Calculated properties

Task: estimate the r2SCAN result for Cu3AgHg2Si2Se4Te4 (C2).
Answer: E_form -0.20 eV atom⁻¹

Task: estimate the PET-OMAD-S+D3(BJ) (machine-learned potential) result for CsSnBiI₅Br (Cc).
Answer: E_form -1.10 eV atom⁻¹